Simulation summary

compound  system  method  remark  result
CF₃CO* → CCF₃* + O* on Rh(100)  -  r²SCAN+rVV10//rev-vdW-DF2  the same calculation in rev-vdW-DF2 missed its lab check  activation barrier from the adsorbed reactant 1.11 eV
MoO₂I₂(ads) → MoO₂I(ads) + I(ads) on Mo(321) at a CO precoverage of 7.2 nm⁻²  1.11 nm² cell  RPBE//rev-vdW-DF2  the layer rearranges into a higher form than its reference, and a lower one may exist; it may split as it lands; the saddle has no imaginary mode on a rigid slab; the surface itself rearranges  activation barrier from the adsorbed reactant 0.15 eV
reaction Zr(Cp)* → Zr(cyclo[CCHCHCHCH])* + H* on Al-terminated D023-ZrAl3(110)  -  rev-vdW-DF2  this method missed its lab check  activation barrier from the adsorbed reactant 1.76 eV
reaction HCOOH* → HCO* + OH* on Ir(211) precovered with 1.6 hfac per nm²  1.82 nm² cell, hfac: hexafluoroacetylacetonate  rev-vdW-DF2  this method missed its lab check on clean surfaces' barriers; the barrier may be too high, as the path starts above the reactants' lowest state  activation barrier from the adsorbed reactant 0.96 eV; reverse activation barrier from the separately adsorbed products 1.50 eV
SiCl₂F₂* → SiCl₂F* + F* on Si-terminated HfSi(210) (b < c < a)  -  rev-vdW-DF2  this method missed its lab check; DFT didn't follow the whole path  activation barrier from the adsorbed reactant 0.35 eV; energy of the transition state relative to the gas-phase reactant -0.20 eV
elementary step CH₃NH* → CH₃* + NH* over Al/Cu-terminated η2-CuAl(001) with lattice axes ordered b < c < a  -  r²SCAN+rVV10//rev-vdW-DF2  the same calculation in rev-vdW-DF2 missed its lab check  activation barrier from the adsorbed reactant 2.39 eV
SiCl₂CH₃* → CH₃* + SiCl₂* on the Mo/Si-terminated tetragonal MoSi₂(110) surface  -  optB88-vdW//rev-vdW-DF2  the same calculation in rev-vdW-DF2 missed its lab check  activation barrier from the adsorbed reactant 1.42 eV
dissociation of adsorbed CH₃CH₂OH into adsorbed CH₂CH₂OH and H on F-precovered Ru(0001) (11.8 F atoms per nm²)  1.02 nm² cell  optB88-vdW//rev-vdW-DF2  the same calculation in rev-vdW-DF2 missed its lab check on clean surfaces' barriers; the barrier may be too high, as the path starts above the reactants' lowest state  activation barrier from the adsorbed reactant 1.82 eV; reverse activation barrier from the separately adsorbed products 0.22 eV; energy of the transition state less that on the clean surface, both relative to the gas 0.35 eV
dissociation of MoBr₃* into MoBr₂* and Br* on the Si-terminated Mo₃Si(110) surface precovered with 17.7 Si atoms/nm²  1.35 nm² cell  rev-vdW-DF2  this method missed its lab check on clean surfaces' barriers; the surface itself rearranges; an adsorbed state may be short-lived; the search may have missed a lower arrangement of the layer  activation barrier from the adsorbed reactant 0.14 eV
AlH(dmap)* → AlH* + dmap* on the Al-terminated Ni₂Al₃(101̄1) surface  dmap: 1-dimethylamino-2-propoxide  optB88-vdW//rev-vdW-DF2  the same calculation in rev-vdW-DF2 missed its lab check; DFT didn't follow the whole path  activation barrier from the adsorbed reactant 0.95 eV
Al(C2H5)2(Cp)* → Al(C2H5)(Cp)* + C₂H₅* on the Al/Ir-terminated IrAl(110) surface  -  optB88-vdW//rev-vdW-DF2  the same calculation in rev-vdW-DF2 missed its lab check; an adsorbate's ring lies on the surface, and has nearly left its metal  activation barrier from the adsorbed reactant 0.55 eV
splitting of Al(CH₃)₃* into Al(CH₃)₂* and CH₃* on the aluminum-terminated (001) face of theta-CuAl₂ after preadsorption of 6.8 iodine atoms per square nanometer  1.46 nm² cell  r²SCAN+rVV10//rev-vdW-DF2  the same calculation in rev-vdW-DF2 missed its lab check on clean surfaces' barriers; the surface itself rearranges; the layer rearranges into a higher form than its reference, and a lower one may exist; only an estimate, as no saddle converged  activation barrier from the adsorbed reactant 0.88 eV; reverse activation barrier from the separately adsorbed products 1.14 eV
reaction Ru(C6H6)* → Ru(cyclo[CCHCHCHCHCH])* + H* on Ru/Si-terminated CsCl-type RuSi(110) precovered with 14.4 Si per nm²  0.97 nm² cell  r²SCAN+rVV10//rev-vdW-DF2  the same calculation in rev-vdW-DF2 missed its lab check on clean surfaces' barriers; the surface itself rearranges; the barrier may be too low, as DFT didn't follow the whole path  activation barrier from the adsorbed reactant 1.77 eV; reverse activation barrier from the separately adsorbed products 1.46 eV
CHNH* → HCN* + H* on Pt(111)  -  r²SCAN+rVV10//rev-vdW-DF2  the same calculation in rev-vdW-DF2 missed its lab check  activation barrier from the adsorbed reactant 1.34 eV
Co(CH₂CHCH₂)(CO)₃* dissociation to Co(CH₂CHCH)(CO)₃* + H* on the Co/Si termination of CoSi(100), H-precovered at 15.4 nm⁻²  1.56 nm² cell  rev-vdW-DF2  this method missed its lab check on clean surfaces' barriers; an adsorbed state may be short-lived  activation barrier from the adsorbed reactant 0.74 eV
reaction AlH3(N(CH3)3)* → AlH2(N(CH3)3)* + H* on Al-terminated Al3Ti(110) precovered with 7.1 Br per nm²  1.4 nm² cell  optB88-vdW//rev-vdW-DF2  the same calculation in rev-vdW-DF2 missed its lab check on clean surfaces' barriers; the surface itself rearranges; an adsorbed state may be short-lived; the layer has a lower arrangement that the search missed; the layer rearranges into a higher form than its reference, and a lower one may exist; the search may have missed a lower arrangement of the layer; may include a further rebuilding of the surface  activation barrier from the adsorbed reactant 0.68 eV
elementary step Ti(CH₃)Cl₃* → Ti(CH₂)Cl₃* + H* at the Si/Ti-terminated (0001) surface of Ti₅Si₃  -  optB88-vdW//rev-vdW-DF2  the same calculation in rev-vdW-DF2 missed its lab check; the program warned about an electronic state; it probably has a faster way to split  activation barrier from the adsorbed reactant 0.49 eV; energy of the transition state relative to the gas-phase reactant -2.34 eV
dissociation of adsorbed SiBrCl₂ into adsorbed SiCl₂ and adsorbed Br on the Si-terminated (021) surface of ZrSi₂ (c < a < b setting)  -  rev-vdW-DF2  this method missed its lab check  activation barrier from the adsorbed reactant 0.28 eV
*AlI₂ → *AlI + *I on NiAl(100) (Al-terminated)  -  optB88-vdW//rev-vdW-DF2  the same calculation in rev-vdW-DF2 missed its lab check; an adsorbate has partly split  activation barrier from the adsorbed reactant 0.13 eV
elementary step CH₃CHNCH₃* → CH₃CNCH₃* + H* at the Co/Si-terminated (110) surface of CoSi₂  -  r²SCAN+rVV10//rev-vdW-DF2  the same calculation in rev-vdW-DF2 missed its lab check  activation barrier from the adsorbed reactant 0.37 eV; energy of the transition state relative to the gas-phase reactant -1.50 eV
the reaction Hf(CH3O)(MeCp)(CH3)* → Hf(MeCp)(CH3)* + CH3O* on Hf/N-terminated HfN(100)  -  RPBE//rev-vdW-DF2  -  activation barrier from the adsorbed reactant 1.12 eV
dissociation of Al(CH₃CH(CH₂)CH₃)(Me-amd)* into Al(Me-amd)* and CH₃CH(CH₂)CH₃* on Al/Ru-terminated RuAl(110)  Me-amd: N,N'-dimethylacetamidinate  RPBE//rev-vdW-DF2  the top lies below the separated reactants or products  activation barrier from the adsorbed reactant -0.01 eV
(CH₃)₃CNH₂* → CH₃C(CH₂)(CH₃)NH₂* + H* on Co(0001)  -  optB88-vdW//rev-vdW-DF2  the same calculation in rev-vdW-DF2 missed its lab check  activation barrier from the adsorbed reactant 0.94 eV; energy of the transition state relative to the gas-phase reactant -0.27 eV
the reaction Si2Cl6* → SiCl2SiCl3* + Cl* on Si-terminated C54-TiSi2(111) precovered with 3.7 CH3CH(CH3)O per nm²  1.36 nm² cell  RPBE//rev-vdW-DF2  the surface itself rearranges; the barrier may be too low, as DFT didn't follow the whole path; the reactant is unbound in this method, so this means little  activation barrier from the adsorbed reactant 1.17 eV